Simulation summary

monoclinic CaMgAg2Bi2 (space group P2_1/m), (210) surface by r²SCAN+rVV10 => surface energy σ 0.62 J m-2
tetragonal FeRhAl2 (space group I4/mmm), (213) surface by r2SCAN => surface energy σ 2.14 J m-2